Computed values

We ran N12 on phosphorus substituting for sulfur in monoclinic Cu2GeSSe2 [Cm] (1 in every 6 substituted) and found that its ΔE_sub is 0.35 eV.
When indium substituting for tantalum in D022 tantalum trialuminide (1 in every 9 substituted) is calculated with DFT-HSE06, the ΔE_sub is 3.77 eV.
When indium substituting for germanium in thortveitite-type scandium pyrogermanate (1 in every 6 substituted) is calculated with SevenNet-l3i5 (machine-learned potential), the ΔE_sub is 2.78 eV.
We ran DFT-HSE06 on Se substituting for Te in CuAlSTe [Cc] (1 in 10) (remark: doubtful: it includes the strain energy of another functional's geometry) and found that its ΔE_sub is -0.64 eV.
When Pt substituting for Ge in α-cristobalite GeO2 [P41212] (1 in 8) is calculated with DFT-r2SCAN, the ΔE_sub is 6.20 eV.
We ran SevenNet-l3i5 (machine-learned potential) on fluorine substituting for oxygen in rhombohedral Ti6NO [R-3] (1 in every 4 substituted) and found that its ΔE_sub is 1.18 eV.
We ran DFT-r2SCAN on Ba substituting for Y (site 1 of 2) in cubic Y2O3 [Ia-3] (1 in 16) and found that its ΔE_sub is 5.75 eV.
When iodine substituting for tellurium (5-fold site) in monoclinic Sc4Te4Se [C2/m] (1 in every 12 substituted) is calculated with r2SCAN+SOC (remark: doubtful: it includes the strain energy of another functional's geometry), the ΔE_sub is 0.58 eV.
We ran DFT-PBEsol on antimony substituting for selenium (next to 2 Cu and 3 Sc) in monoclinic scandium copper selenide (ScCuSe2) [P2/m] (1 in every 16 substituted) and found that its ΔE_sub is 2.33 eV.
When copper substituting for zinc (3-fold site) in rhombohedral magnesium zinc tungsten oxide (MgZn2WO6) [R3] (1 in every 8 substituted) is calculated with DFT-PBEsol (remark: doubtful: the run may have ended in a false, metastable or unconverged electronic or spin state), the ΔE_sub is 2.48 eV.
We ran r2SCAN+D3(BJ) on Sb substituting for Te in ZrNbSe2Te2 [P2/m] (1 in 8) and found that its ΔE_sub is 1.17 eV.
We ran DFT-PBEsol on indium substituting for platinum in orthorhombic NbPt2 intermetallic [Immm] (1 in every 18 substituted) (remark: doubtful) and found that its ΔE_sub is 1.00 eV.